Simulation summary

## MoSi2-type CuHf2 (I4/mmm, No. 139), in the Hf2Pd lattice
PET-OMat-S (machine-learned potential) results
remark: without LO-TO splitting
highest optical phonon frequency at Γ: 148 cm⁻¹

## Ta2Zr (Fd-3m, No. 227)
vdW-DF-cx results
remark: without LO-TO splitting
highest optical phonon frequency at Γ: 226 cm⁻¹

## ZnCd7Se8 (P3m1, No. 156)
PBEsol results
remark: without LO-TO splitting
highest optical phonon frequency at Γ: 220 cm⁻¹

## La2Be3P4 (P-6m2, No. 187), -0.75% (0001) biaxial strain
PBE results
remark: without LO-TO splitting
highest optical phonon frequency at Γ: 716 cm⁻¹

## Sc4AlN5 (C2/m)
PET-OMAD-S (machine-learned potential) results
remark: without LO-TO splitting
highest optical phonon frequency at Γ: 663 cm⁻¹

## Li6CdO4 (P42/nmc)
PBE results
remark: without LO-TO splitting
highest optical phonon frequency at Γ: 640 cm⁻¹

## InKClBr (P4mm, No. 99)
PBEsol results
remark: without LO-TO splitting
highest optical phonon frequency at Γ: 138 cm⁻¹

## In2NAs (P-4m2, No. 115)
PBE results
remark: without LO-TO splitting
highest optical phonon frequency at Γ: 389 cm⁻¹